r²SCAN on r²SCAN+rVV10 geometries run on non-crystalline SiOCN with 11 atom % H (represented by Si40O40N18C10H14), reaction Si-O + HBr → Si-Br + H-O of one molecule with one Si-O bond, at a typical Si–O–Si linkage of 120°, breaking bond 1.64 Å, target Si bonded to 2 O and 2 C, leaving O to 2 Si (remark: not checked against measurements; the glass is a bond-switching model) finished: energy of the pre-reaction complex relative to the gas-phase molecule and the bare glass = 1.23 eV
r²SCAN on r²SCAN+rVV10 geometries run on amorphous phase of MgSiO3, reaction Mg-O + H2 → Mg-H + H-O of one molecule with one Mg-O bond, attack at the Mg of one MgO5 unit, on a typical 1.99 Å bond whose leaving O is linked to 1 Si and 2 Mg at 121° and 145° to it (remark: not checked against measurements; a learned potential made the glass; the search is unsure in glasses with a metal) finished: energy of the pre-reaction complex relative to the gas-phase molecule and the bare glass = 0.32 eV